Task: estimate the DFT (PBEsol) result for the (100) surface of Cr1 V1 (Pm-3m, #221) (without spin polarization).
Answer: surface energy 3.62 J/m²

Task: estimate the r²SCAN+rVV10 result for the (11-1) surface of Sb3 Se4 (C2/m, #12).
Answer: surface energy 0.20 J/m²

Task: estimate the r2SCAN meta-GGA result for the (111) surface of B1 Na1 O3 Sr1 (P2_1/c, #14).
Answer: surface energy 0.81 J/m²

Q: What does r2SCAN meta-GGA give for the (011) surface of Ba1 Cu1 Se3 Y1 (Cmcm, #63)?
A: The surface energy is 0.50 J/m².

Q: What does r2SCAN meta-GGA give for the (113) surface of Mn2Pd9Tl (P4/mmm)?
A: The surface energy is 1.34 J/m².

Q: What does r²SCAN+rVV10 give for the (010) surface of Cd1 Cu2 In2 Se5 (Cm, #8)?
A: The surface energy is 0.57 J/m².

Task: estimate the r²SCAN+rVV10 result for the (0001) surface of GeSbTe3 (R3m).
Answer: surface energy 0.19 J/m²

Q: What does r²SCAN+rVV10 give for the (100) surface of Br48 Sb15 Tl1 (Cm, #8)?
A: The surface energy is 0.15 J/m².